Computed values

VW3 [Cmmm], +1% biaxial strain in the (001) plane, other dimensions held by GGA-PBEsol => mean distance to the nearest neighbour 2.664 Å, shortest distance from W to its first shell of neighbours 2.640 Å, longest distance from W to its first shell of neighbours 3.166 Å
Pb2TiSnO6 [Amm2, orthorhombic], +2.4% shear strain between [010] and [001] by GGA-PBEsol (remark: doubtful: the cells may differ in a second way, such as a distortion that only some of them made, so their differences needn't come from the stated change) => mean distance to the nearest neighbour 2.047 Å, shortest distance from O to its first shell of neighbours 1.798 Å, longest distance from O to its first shell of neighbours 2.278 Å
B1 HoAs, +3% biaxial strain in the (110) plane, other dimensions held by GGA-PBEsol (remark: not the ground state) => mean distance to the nearest neighbour 2.906 Å, shortest distance from Ho to its first shell of neighbours 2.906 Å, longest distance from Ho to its first shell of neighbours 2.949 Å
NbWS2Te2 [P3m1, trigonal], +2.4% uniaxial strain along [1-100], other dimensions held by PBE+D3(BJ) => mean distance to the nearest neighbour 2.546 Å, shortest distance from W to its first shell of neighbours 2.442 Å, longest distance from W to its first shell of neighbours 2.741 Å
Ag2BiAsO6 [R3, rhombohedral], on the lattice of Ag2BiSbO6 by LDA => mean distance to the nearest neighbour 1.990 Å, mean distance from the As site to its 6 nearest neighbours 1.891 Å
Pb3Ge5 [Cm, monoclinic], on the lattice of Sn3Ge5 by GGA-PBE => mean distance to the nearest neighbour 2.546 Å, mean distance from the Pb site to its 4 nearest neighbours 2.732 Å
Si8C5Ge3 [Cm, monoclinic], +2.4% uniaxial strain along [001], other dimensions held by r²SCAN => mean distance to the nearest neighbour 1.999 Å, shortest distance from Ge to its first shell of neighbours 2.266 Å, longest distance from Ge to its first shell of neighbours 2.366 Å
Na2BaNBr [P4/mmm, tetragonal], +3% biaxial strain in the (110) plane, other dimensions held by GGA-PBEsol => mean distance to the nearest neighbour 2.689 Å, shortest distance from Ba to its first shell of neighbours 2.775 Å, longest distance from Ba to its first shell of neighbours 2.775 Å
MoSSe, freestanding sheet, +1.2% biaxial strain in its plane by GGA-PBEsol => mean distance to the nearest neighbour 2.438 Å, height between the outermost atoms 3.402 Å, shortest distance from Mo to its first shell of neighbours 2.394 Å, longest distance from Mo to its first shell of neighbours 2.527 Å
Zn2PCl, freestanding sheet, on the lattice of Zn2PBr by GGA-PBEsol => mean distance to the nearest neighbour 2.333 Å, height between the outermost atoms 3.452 Å, mean distance from the Cl site to its 3 nearest neighbours 2.545 Å
BaTaO3 [Pm-3m], +3% biaxial strain in the (111) plane, other dimensions held by GGA-PBE => mean distance to the nearest neighbour 2.270 Å, shortest distance from Ba to its first shell of neighbours 2.943 Å, longest distance from Ba to its first shell of neighbours 3.001 Å
Cr2PbGeI2, freestanding sheet, +0.5% biaxial strain in its plane by GGA-PBE => mean distance to the nearest neighbour 2.793 Å, height between the outermost atoms 7.848 Å, shortest distance from I to its first shell of neighbours 2.816 Å, longest distance from I to its first shell of neighbours 2.873 Å
LuPO4 [I41/amd], on the lattice of LaPO4 by GGA-PBE => mean distance to the nearest neighbour 1.735 Å, mean distance from the Lu site to its 8 nearest neighbours 2.484 Å
TaW3S4Se4 [P3m1, trigonal], -1.5% uniaxial strain along [1-100], other dimensions held by PBE+D3(BJ) => mean distance to the nearest neighbour 2.464 Å, shortest distance from Ta to its first shell of neighbours 2.444 Å, longest distance from Ta to its first shell of neighbours 2.454 Å
Zr2Ni2ZnGe [Amm2, orthorhombic], +2% uniaxial strain along [010], other dimensions held by GGA-PBE => mean distance to the nearest neighbour 2.619 Å, shortest distance from Zr to its first shell of neighbours 2.807 Å, longest distance from Zr to its first shell of neighbours 3.382 Å
CoAgAl2 [P3m1, trigonal], on the lattice of CoCuAl2 by GGA-PBEsol => mean distance to the nearest neighbour 2.500 Å, mean distance from the Ag site to its 12 nearest neighbours 2.708 Å
LaRu2P2 [I4/mmm, tetragonal], +2.4% biaxial strain in the (110) plane, other dimensions held by r²SCAN => mean distance to the nearest neighbour 2.527 Å, shortest distance from Ru to its first shell of neighbours 2.334 Å, longest distance from Ru to its first shell of neighbours 2.334 Å
Sc2InAlO6 [P-6m2], on the lattice of Sc2YAlO6 by r²SCAN => mean distance to the nearest neighbour 2.026 Å, mean distance from the In site to its 3 nearest neighbours 2.004 Å
Lu3GaN4 [Pm-3m, cubic], on the lattice of Y3GaN4 by GGA-PBEsol => mean distance to the nearest neighbour 2.380 Å, mean distance from the Lu site to its 6 nearest neighbours 2.380 Å
PtCu3Al4 [P4/mmm, tetragonal], +3% biaxial strain in the (001) plane, other dimensions held by GGA-PBEsol => mean distance to the nearest neighbour 2.645 Å, shortest distance from Pt to its first shell of neighbours 2.673 Å, longest distance from Pt to its first shell of neighbours 3.185 Å
Al5Co2MnPtAu [Pm, monoclinic], on the lattice of Al5Co2MnPtNi by GGA-PBEsol => mean distance to the nearest neighbour 2.444 Å, mean distance from the Au site to its 14 nearest neighbours 2.733 Å
ordered Hg0.5Cd0.5S0.5Te0.5 [R3m, rhombohedral], on the lattice of HgZnSTe by LDA => mean distance to the nearest neighbour 2.491 Å, mean distance from the Cd site to its first shell of neighbours 2.413 Å
Pb2Ru2N3F3 [Fmm2, orthorhombic] by GGA-PBE (remark: doubtful) => mean distance to the nearest neighbour 2.107 Å, lattice constant a 7.557 Å, lattice constant b 13.15 Å, mean distance from the Pb site to its 2 nearest neighbours 2.488 Å
ordered Hf0.5Zr0.5O2 [P21, monoclinic], +1.6% biaxial strain in the (100) plane, other dimensions held by GGA-PBE => mean distance to the nearest neighbour 2.098 Å, shortest distance from Hf to its first shell of neighbours 2.056 Å, longest distance from Hf to its first shell of neighbours 2.341 Å